Computed values

ordered In₀.₂Al₀.₈Sb₀.₂P₀.₈ in Cm, #8
functional: r2SCAN+SOC
volume: 23.1 Å³/atom

GdIr₂Ga₂ in I4/mmm, #139, -2% uniaxial strain along [001]
functional: DFT (r2SCAN)
remark: without LO-TO splitting
highest zone-center phonon frequency: 272 cm-1

BaCuSeF in P4/nmm, #129
functional: hybrid DFT (HSE06)
formation energy: -2.25 eV/atom

TiAg5 in P4/mmm, on the lattice of HfAg5
functional: hybrid DFT (HSE06)
lowest optical phonon at the zone centre (negative if imaginary): -50.80 cm⁻¹

Ba₂CaPbSe₄ in P2/m, #10
functional: DFT (PBEsol)
lowest optical phonon at the zone centre (negative if imaginary): 47.64 cm⁻¹
mean electronic relative permittivity: 7.101
long-wavelength refractive index (mean over directions): 2.665

ordered MgS₀.₈Te₀.₂ in I4̄m2, #119, -2% biaxial strain in the (001) plane
functional: SG4
energy relative to the unstrained cell: 2.414 meV/atom
mean in-plane stress, positive in tension: -0.826 GPa

AgZn₂AlSO₃ in Cm, #8
functional: DFT (LDA)
hole mass (harmonic mean over directions): 2.335 m_e
energy of mixing from AgZn2AlS4 and AgZn2AlO4 in the I-42m structure: 31.44 meV/atom

CsAg2ScP2O8 in P-3m1
functional: HSE12
computed smallest direct gap: 4.761 eV
hole mass (harmonic mean over directions): 3.838 m_e
shear modulus (Hill average): 41.95 GPa
Young's modulus (Hill average): 107.6 GPa
elastic constant C11: 162.0 GPa
elastic constant C12: 71.57 GPa

Ir2PdLi3 in Cmmm
functional: DFT (r2SCAN)
computed band gap: 0.00 eV

ordered BeSe₀.₂₅S₀.₇₅ in I4mm, #107
functional: DFT (r2SCAN)
mean electron effective mass: 0.53 m_e

Au₅Al in P6̄2m, #189
functional: PET-OMat-S (machine-learned potential)
bulk modulus: 127 GPa

CsRb₂MgCl₅ in Immm, #71
functional: PET-OMat-S (machine-learned potential)
volume: 33.1 Å³/atom

La₆AsP₃Se₂ in C2, #5, +1.6% biaxial strain in the (100) plane
functional: PET-OMat-S (machine-learned potential)
volume: 28.7 Å³/atom

Hg₇STe₆ in R3̄m, #166
functional: DFT (PBEsol)
volume: 26.0 Å³/atom

CaZnTa₂N₂O₄ in I4̄2m, #121
functional: DFT (r2SCAN)
mean electronic relative permittivity: 7.846
long-wavelength refractive index (mean over directions): 2.801

L12 Ni₃In, +1.2% uniaxial strain along [001]
functional: DFT (PBEsol)
remark: without LO-TO splitting
highest zone-center phonon frequency: 257 cm-1

BaHfAs2O8 in C2/m
functional: HSEsol
computed band gap: 6.02 eV

Cu₂CdSiS₂Te₂ in C2, #5, +2% uniaxial strain along [001]
functional: DFT (r2SCAN)
remark: without LO-TO splitting
highest zone-center phonon frequency: 461 cm-1

ordered Mg₀.₅Cd₀.₅Pb₂SSe₂ in Cm, #8
functional: PET-MAD-S 1.6 (machine-learned potential)
bulk modulus: 24 GPa

CsKAgSb in Ama2, #40
functional: PET-OMat-S+D3(BJ) (machine-learned potential)
volume: 37.4 Å³/atom

LaAgZnAl2 in I-4m2
functional: PET-MAD-S 1.6 (machine-learned potential)
elastic constant C44: 41.96 GPa
Poisson's ratio (Hill average): 0.304
longitudinal speed of sound in a polycrystal: 4.537 km/s
transverse speed of sound in a polycrystal: 2.407 km/s
elastic Debye temperature: 292.7 K

YAu₂Mg₂ in I4/mmm, #139
functional: r2SCAN+SOC
volume: 21.2 Å³/atom

CaPdAg₄ in F4̄3m, #216, +1% biaxial strain in the (111) plane
functional: SCAN+rVV10
density of states within about 0.2 eV of the Fermi level: 0.257 states/eV per atom
energy relative to the unstrained cell: 1.531 meV/atom
mean in-plane stress, positive in tension: 1.374 GPa

SrMgTe₂ in R3̄m, #166, on the lattice of CaMgTe2
functional: MGGAC
computed band gap: 2.39 eV